DFT results

Within HSE06, Zr2CoCuSn2 (P-4m2) is found to have a calculated min. direct gap of 0.44 eV.

The (001) surface of NiPtO3 (P21/c) was studied in r²SCAN, where its surface energy equals 1.42 J/m^2.

ZnInAl3As4Se (R3m) was studied in HSE06, where its calculated min. direct gap equals 1.51 eV, its calculated energy gap including spin-orbit interaction equals 1.38 eV, its mass density equals 4.41 g/cm3 and its formation energy ΔE_cp relative to the most competing phases equals 23 meV/atom.

Mg4CuAg3Sb4 (I-4c2) was studied in r²SCAN, where its formation enthalpy equals -0.26 eV per atom.

Pb2HfTiO6 (P21/c) (gap: HSE06, wavelength: 532, thickness: 500) was studied in r2SCAN with independent particles and HSE06's gap, at long wavelengths, where its static refractive index in the independent-particle approximation equals 2.41 and its independent-particle birefringence Δn in the long-wavelength limit equals 0.033.

Within Boltzmann equation in r2SCAN+rVV10, BaCdZnSb2 (Pnma) (temperature: 300) is found to have a Tr(κ_L)/3 at room temperature from DFT (r2SCAN) and the Boltzmann transport equation of 0.85 W m⁻¹ K⁻¹, a smallest principal value of the lattice thermal conductivity tensor at room temperature from the Boltzmann transport equation with r²SCAN of 0.49 W m⁻¹ K⁻¹, a max/min LTC anisotropy at room temperature (DFT-r2SCAN + BTE) of 2.71, an average relative linewidth ⟨Γ/ω⟩ at room temperature from the r2SCAN phonon Boltzmann equation of 3.21 % and a wave-like tunneling fraction of the lattice thermal conductivity at room temperature from the Boltzmann transport equation with r2SCAN of 16.20 %.

the (010) KNaMg2H2F4 surface (Immm) was studied in r2SCAN+rVV10, where its surface energy equals 0.63 J/m^2.

the (101) LiMgH3 surface (Pnma) was studied in r²SCAN, where its surface energy equals 0.58 J/m^2.

Within r2SCAN, with independent particles, MnRuSn (P4/nmm) is found to have an extinction coefficient k of the film at 193 nm of 1.89, a n_film(193 nm) of 1.39 and a thickness giving an optical density (OD) of 3 at a wavelength of 193 nm of 58 nm.

the (101) CsDy3Se5 surface (Pnma) was studied in r2SCAN+rVV10 (remark: 4f levels left out), where its ionisation energy equals 4.02 eV.

Within r2SCAN with the coupling to phonons, Sr3LaSi8 (P-4m2) (spin-orbit: if heavy) is found to have a γ (r2SCAN, with SOC correction if any) of 11.59 mJ/(mol K²).

NiMn(BO3)2 (R-3) was studied in r2SCAN+U, where its modulus of rigidity equals 110 GPa and its Young's modulus of elasticity equals 274 GPa.

Within Meep, on r2SCAN, Re2Mn3Be (Cmcm) (gap: HSE06) is found to have a mask-induced best-focus difference between two pitches of 12.5 nm and a dense L/S contrast of the mask of 91.8 %.

Ti4CN3 (Pm-3m) was studied in r²SCAN, where its formation enthalpy equals -1.73 eV per atom.

KSbS2 (C2/c) was studied in a fit to the RPA's screening (on r2SCAN's bands), where its inverse screening radius equals 1.17 Å⁻¹.

Within r2SCAN+rVV10, the (100) Ga2TeSe2 surface (Imm2) is found to have a surface energy of 0.41 J/m^2.